Relaxed structures from a DFT study of GeH4 adsorbed on Ge(100)-(2×1), with one OH and one H on each dimer, and every OH on the same side of the row

They can include metastable forms and reference structures, such as a clean host or a free molecule. Learned potentials proposed many of the starting structures, and made any amorphous part.

A slab (Ge57H28O4), relaxed in r2SCAN+rVV10 with the first 32 atoms held:
89
Lattice="11.3135 0 0 0 11.3135 0 0 0 28" pbc="T T F"
H 3.679 0.85 5.012
H 9.329 0.845 5
H 4.81 1.982 5.005
H 10.466 1.981 5.005
H 0.845 3.673 5
H 6.507 3.678 5.011
H 1.98 4.81 5.005
H 7.639 4.811 5.005
H 3.673 6.502 5
H 9.335 6.507 5.012
H 4.809 7.638 5.005
H 10.467 7.639 5.005
H 0.85 9.335 5.012
H 6.502 9.33 5
H 1.982 10.467 5.005
H 7.637 10.466 5.005
Ge 2.828 0 5.94
Ge 8.485 0 5.94
Ge 0 2.828 5.94
Ge 5.657 2.828 5.94
Ge 2.828 5.657 5.94
Ge 8.485 5.657 5.94
Ge 0 8.485 5.94
Ge 5.657 8.485 5.94
Ge 1.414 1.414 7.354
Ge 7.071 1.414 7.354
Ge 4.243 4.243 7.354
Ge 9.899 4.243 7.354
Ge 1.414 7.071 7.354
Ge 7.071 7.071 7.354
Ge 4.243 9.899 7.354
Ge 9.899 9.899 7.354
Ge 11.29 0.019 8.762
Ge 8.5 2.8 8.759
Ge 2.809 2.851 8.76
Ge 0.026 5.644 8.759
Ge 5.635 5.677 8.761
Ge 2.84 8.461 8.76
Ge 8.466 8.508 8.761
Ge 5.684 11.299 8.76
Ge 4.257 1.428 10.09
Ge 7.062 4.231 10.089
Ge 9.914 7.088 10.093
Ge 1.402 9.89 10.096
Ge 1.418 4.248 10.247
Ge 4.233 7.065 10.247
Ge 9.888 1.403 10.251
Ge 7.078 9.908 10.251
Ge 8.518 5.628 11.418
Ge 2.861 11.289 11.424
Ge 5.648 2.842 11.494
Ge 11.297 8.506 11.505
Ge 11.309 2.827 11.679
Ge 2.824 5.658 11.722
Ge 5.653 8.488 11.68
Ge 8.483 11.311 11.738
Ge 1.505 1.333 12.918
Ge 7.162 6.986 12.909
Ge 6.99 1.489 13.031
Ge 9.838 4.306 13.002
Ge 1.336 7.145 13.024
Ge 4.182 9.966 13.008
Ge 4.297 4.183 13.069
Ge 9.953 9.839 13.102
Ge 6.243 5.158 14.223
Ge 0.6 10.818 14.241
Ge 5.129 0.514 14.28
Ge 3.327 2.265 14.251
Ge 7.981 3.346 14.272
Ge 10.8 6.155 14.278
Ge 8.986 7.891 14.255
Ge 2.329 8.995 14.274
H 8.455 11.165 15.572
H 5.474 0.142 15.73
H 8.348 3.015 15.726
H 11.154 5.778 15.724
H 2.7 8.65 15.725
O 0.43 0.272 15.87
O 2.791 2.688 15.91
O 6.025 5.912 15.855
O 8.408 8.23 15.924
H 7.682 7.627 16.142
H 2.09 2.08 16.185
H 5.605 5.32 16.488
H 0.035 10.997 16.524
Ge 8.48 11.07 17.092
H 9.722 10.303 17.536
H 7.238 10.374 17.613
H 8.556 1.169 17.666

A slab (Ge57H28O4), relaxed in r2SCAN+rVV10 with the first 32 atoms held:
89
Lattice="11.3135 0 0 0 11.3135 0 0 0 28" pbc="T T F"
H 3.679 0.85 5.012
H 9.329 0.845 5
H 4.81 1.982 5.005
H 10.466 1.981 5.005
H 0.845 3.673 5
H 6.507 3.678 5.011
H 1.98 4.81 5.005
H 7.639 4.811 5.005
H 3.673 6.502 5
H 9.335 6.507 5.012
H 4.809 7.638 5.005
H 10.467 7.639 5.005
H 0.85 9.335 5.012
H 6.502 9.33 5
H 1.982 10.467 5.005
H 7.637 10.466 5.005
Ge 2.828 0 5.94
Ge 8.485 0 5.94
Ge 0 2.828 5.94
Ge 5.657 2.828 5.94
Ge 2.828 5.657 5.94
Ge 8.485 5.657 5.94
Ge 0 8.485 5.94
Ge 5.657 8.485 5.94
Ge 1.414 1.414 7.354
Ge 7.071 1.414 7.354
Ge 4.243 4.243 7.354
Ge 9.899 4.243 7.354
Ge 1.414 7.071 7.354
Ge 7.071 7.071 7.354
Ge 4.243 9.899 7.354
Ge 9.899 9.899 7.354
Ge 11.289 0.02 8.76
Ge 8.498 2.804 8.761
Ge 2.81 2.851 8.761
Ge 0.026 5.642 8.759
Ge 5.635 5.675 8.761
Ge 2.843 8.459 8.759
Ge 8.465 8.509 8.761
Ge 5.682 11.3 8.76
Ge 4.256 1.429 10.094
Ge 7.061 4.234 10.097
Ge 9.911 7.084 10.089
Ge 1.405 9.891 10.088
Ge 9.889 1.408 10.249
Ge 1.419 4.248 10.249
Ge 4.234 7.061 10.249
Ge 7.074 9.907 10.25
Ge 8.515 5.636 11.426
Ge 2.856 11.289 11.422
Ge 5.647 2.842 11.502
Ge 11.305 8.498 11.488
Ge 8.479 0.004 11.728
Ge 11.308 2.83 11.683
Ge 2.826 5.654 11.728
Ge 5.653 8.484 11.682
Ge 1.501 1.33 12.922
Ge 7.161 6.99 12.927
Ge 6.992 1.491 13.039
Ge 9.835 4.31 13.006
Ge 1.334 7.144 13.023
Ge 4.178 9.963 12.999
Ge 4.299 4.18 13.082
Ge 9.956 9.837 13.063
Ge 6.239 5.164 14.243
Ge 0.582 10.808 14.229
Ge 5.133 0.496 14.281
Ge 3.327 2.251 14.255
Ge 7.985 3.35 14.284
Ge 10.793 6.165 14.279
Ge 8.992 7.921 14.252
Ge 2.325 8.997 14.269
H 5.484 0.089 15.72
H 8.379 3.006 15.728
H 11.153 5.789 15.724
H 2.694 8.654 15.721
O 0.345 0.232 15.864
O 2.757 2.659 15.913
O 6.002 5.939 15.857
O 8.469 8.365 15.911
H 2.034 2.065 16.16
H 7.761 7.773 16.199
H 5.643 2.813 16.339
H 5.466 5.406 16.456
H 11.205 10.955 16.474
Ge 5.273 2.942 17.813
H 4.502 4.245 18.004
H 4.434 1.761 18.254
H 6.562 3.013 18.622

A slab (Ge57H28O4), relaxed in r2SCAN+rVV10 with the first 32 atoms held:
89
Lattice="11.3135 0 0 0 11.3135 0 0 0 28" pbc="T T F"
H 3.679 0.85 5.012
H 9.329 0.845 5
H 4.81 1.982 5.005
H 10.466 1.981 5.005
H 0.845 3.673 5
H 6.507 3.678 5.011
H 1.98 4.81 5.005
H 7.639 4.811 5.005
H 3.673 6.502 5
H 9.335 6.507 5.012
H 4.809 7.638 5.005
H 10.467 7.639 5.005
H 0.85 9.335 5.012
H 6.502 9.33 5
H 1.982 10.467 5.005
H 7.637 10.466 5.005
Ge 2.828 0 5.94
Ge 8.485 0 5.94
Ge 0 2.828 5.94
Ge 5.657 2.828 5.94
Ge 2.828 5.657 5.94
Ge 8.485 5.657 5.94
Ge 0 8.485 5.94
Ge 5.657 8.485 5.94
Ge 1.414 1.414 7.354
Ge 7.071 1.414 7.354
Ge 4.243 4.243 7.354
Ge 9.899 4.243 7.354
Ge 1.414 7.071 7.354
Ge 7.071 7.071 7.354
Ge 4.243 9.899 7.354
Ge 9.899 9.899 7.354
Ge 11.293 0.024 8.76
Ge 2.804 2.849 8.76
Ge 8.51 2.815 8.76
Ge 0.013 5.633 8.761
Ge 5.638 5.68 8.761
Ge 2.855 8.47 8.759
Ge 8.463 8.503 8.761
Ge 5.672 11.287 8.759
Ge 4.234 1.406 10.088
Ge 7.085 4.257 10.094
Ge 9.89 7.063 10.097
Ge 1.426 9.912 10.088
Ge 9.903 1.421 10.25
Ge 1.404 4.237 10.249
Ge 4.247 7.076 10.249
Ge 7.063 9.89 10.249
Ge 5.684 2.804 11.422
Ge 0.03 8.464 11.426
Ge 2.821 0.013 11.488
Ge 8.476 5.67 11.502
Ge 11.307 2.832 11.728
Ge 2.823 5.659 11.683
Ge 5.654 8.483 11.728
Ge 8.482 11.312 11.682
Ge 4.329 4.158 12.923
Ge 9.99 9.819 12.927
Ge 7.007 1.478 12.999
Ge 9.821 4.319 13.039
Ge 1.35 7.139 13.005
Ge 4.162 9.973 13.023
Ge 1.472 1.352 13.063
Ge 7.127 7.008 13.082
Ge 3.411 2.323 14.229
Ge 9.067 7.992 14.243
Ge 5.153 0.512 14.269
Ge 7.962 3.324 14.281
Ge 6.157 5.08 14.255
Ge 10.814 6.178 14.284
Ge 2.308 8.993 14.278
Ge 0.508 10.749 14.252
H 5.523 0.168 15.721
H 8.312 2.919 15.721
H 11.208 5.835 15.728
H 2.669 8.617 15.724
O 3.173 3.058 15.864
O 5.587 5.487 15.913
O 8.828 8.765 15.857
O 11.301 11.196 15.911
H 4.866 4.892 16.162
H 10.595 10.602 16.201
H 8.475 5.64 16.338
H 2.718 2.468 16.474
H 8.294 8.229 16.456
Ge 8.111 5.762 17.815
H 7.335 7.06 18.013
H 7.28 4.575 18.254
H 9.405 5.836 18.617
